DFT results

Q: What does ωB97M-V//r2SCAN+rVV10 give for HfCl4 adsorbed on a full inhibitor layer of acetic acid (bound by AcOH + OH* → C2H3O2* + H2O; 6.7 per nm²) on amorphous HfO2 with 6.7 OH per nm² (1.19 nm² cell) (remark: not checked against measurements; one patch of a glass that a learned potential made)?
A: The molecular adsorption energy (negative if bound) is -1.66 eV.

Task: estimate the optB88-vdW//r2SCAN+rVV10 result for MoF6 adsorbed on a full inhibitor layer of ethanol (bound by EtOH + OH* → C2H5O* + H2O; 3.4 per nm²) on a-SiO2 with an OH site density of 4.1 sites/nm² (1.45 nm² supercell) (remark: not checked against measurements; one patch of a glass that a learned potential made; the slab has a lower form).
Answer: molecular adsorption energy (negative if bound) -0.50 eV

Q: What does r2SCAN+rVV10 give for bis(ethylbenzene)molybdenum adsorbed on a full inhibitor layer of bis(dimethylamino)dimethylsilane (bound by SiMe2(NMe2)2 + H* → SiC4H12N* + C2H7N; 1.8 per nm²) on a-Al2O3 with an OH site density of 7.2 sites/nm² (1.11 nm² supercell) (remark: not checked against measurements; crowded by its periodic images; one patch of a glass that a learned potential made; the slab has a lower form)?
A: The molecular adsorption energy (negative if bound) is -0.83 eV.

Q: What does r2SCAN+rVV10 give for bis(tert-butylimido)bis(dimethylamido)molybdenum adsorbed on a full inhibitor layer of trimethoxy(propyl)silane (bound by Si(nPr)(OMe)3 → SiC5H13O2* + CH2O* + ½ H2; 2.0 per nm²), less one molecule per cell, on clean (110) surface of tungsten (1.48 nm² supercell) (remark: not checked against measurements; the reference layer relaxed to a lower form)?
A: The molecular adsorption energy (negative if bound) is -1.95 eV.